First-principles data

| Formula | Case | Functional | Remark | Result |
|---|---|---|---|---|
| hydroxylated monoclinic HfO2(-111) surface (2.3 terminal OH/nm², 2.3 bridging OH/nm²) | O atom (bonded to C and Si) of intact adsorbed SiPh(OMe)3, adsorbed at a surface density of 0.76 × 10¹⁴ per cm² | PBEsol ΔSCF on r2SCAN+rVV10 geometries | its lab check passed, but had no case like this | core-level O 1s binding energy (from the vacuum level of the adsorbate-free surface, calibrated to one measured line) 536.60 eV; core-level O 1s binding-energy shift (relative to the substrate's own line) 1.26 eV |
| Zn-site-doped ZnO (P63mc, [Nb]/([Nb]+[Zn]) = 6.25%, N_Nb = 2.6×10²¹ cm⁻³) | regularly spaced neutral dopants, constrained to the pristine r2SCAN cell, no SO coupling | DFT (r2SCAN) | not checked against measurements | band velocity relative to the undoped band's (corrected for the array's band folding, at the Fermi surface) 0.96; spectral weight kept by the unfolded band (at the Fermi surface) 91 %; share of the band on Nb (at the Fermi surface) 4.7 %; share of the band on the replaced atom before doping (at the Fermi surface) 2.6 % |